Calculated properties

amorphous InGaZnO4, O atom (neighbours In at 2.07 Å (which has 5 O), Zn at 2.08 Å (4 O), In at 2.12 Å (5 O); 2.0 Å from the defect) at an O vacancy holding one H (charge -1; as H on metal; the missing O was bonded to 3 In and 1 Zn; nearest metals Zn at 1.5 Å, Zn at 1.7 Å, Zn at 1.8 Å, Zn at 2.4 Å and Zn at 3.2 Å); r²SCAN (remark: such values missed their lab check; a learned potential made the glass; metals trap two of the electrons, and in HSE06 such forms are almost never as stable as charge +1; includes a lasting rearrangement of the glass; the sign means little, as η is near 1); ¹⁷O quadrupolar coupling constant C_Q -2.29 MHz; EFG tensor asymmetry 0.91